Simulation summary

DFT-PBEsol predicts that HfZr2VN4 (Pmmm) has a longitudinal wave velocity of the polycrystalline aggregate of 7.231 km/s, a S-wave velocity of the polycrystalline material of 4.179 km/s and a Debye temperature derived from elastic moduli of 620.5 K. DFT-PBEsol gives ordered Ba1.5Sr1.5Zn (#71) a longitudinal wave velocity of the polycrystalline aggregate of 2.715 km/s, a S-wave velocity of the polycrystalline material of 1.648 km/s and a Debye temperature derived from elastic moduli of 156.1 K. DFT (LDA) predicts that ordered MgTe0.25Se0.75 (#215) has a longitudinal wave velocity of the polycrystalline aggregate of 4.341 km/s, a S-wave velocity of the polycrystalline material of 2.024 km/s and a Debye temperature derived from elastic moduli of 226.5 K. DFT-PBEsol predicts that LaPdIn2Si (#44) has a longitudinal wave velocity of the polycrystalline aggregate of 4.255 km/s, a S-wave velocity of the polycrystalline material of 2.258 km/s and a Debye temperature derived from elastic moduli of 270.1 K. DFT-PBEsol predicts that NbAu2 (Cmcm) has a longitudinal wave velocity of the polycrystalline aggregate of 4.223 km/s, a S-wave velocity of the polycrystalline material of 1.998 km/s and a Debye temperature derived from elastic moduli of 260.7 K. DFT-PBEsol gives ordered SrSe2.5S0.5 (#1) a longitudinal wave velocity of the polycrystalline aggregate of 3.282 km/s, a S-wave velocity of the polycrystalline material of 1.657 km/s and a Debye temperature derived from elastic moduli of 184.4 K. DFT-PBEsol gives Sn6SiGe5 (#8) (remark: doubtful: it relaxed to a cell whose proportions differ from the given one's by over 8%) a longitudinal wave velocity of the polycrystalline aggregate of 4.192 km/s, a S-wave velocity of the polycrystalline material of 2.396 km/s and a Debye temperature derived from elastic moduli of 260.4 K. DFT-PBEsol predicts that CrPtS2 (#166) has a longitudinal wave velocity of the polycrystalline aggregate of 5.239 km/s, a S-wave velocity of the polycrystalline material of 2.857 km/s and a Debye temperature derived from elastic moduli of 389.9 K. DFT-PBEsol predicts that Mo2CuB2 (Immm) has a longitudinal wave velocity of the polycrystalline aggregate of 7.656 km/s, a S-wave velocity of the polycrystalline material of 4.360 km/s and a Debye temperature derived from elastic moduli of 662.7 K. MACE-MPA-0+D3(BJ) (machine-learned potential) gives Ba2CdSeO6 (#225) a longitudinal wave velocity of the polycrystalline aggregate of 5.157 km/s, a S-wave velocity of the polycrystalline material of 2.883 km/s and a Debye temperature derived from elastic moduli of 396.9 K. DFT-r2SCAN gives MgY3O (#221) a longitudinal wave velocity of the polycrystalline aggregate of 5.685 km/s, a S-wave velocity of the polycrystalline material of 3.444 km/s and a Debye temperature derived from elastic moduli of 400.8 K. B3LYP gives GaB3N4 (#215) a longitudinal wave velocity of the polycrystalline aggregate of 11.87 km/s, a S-wave velocity of the polycrystalline material of 7.367 km/s and a Debye temperature derived from elastic moduli of 1250 K.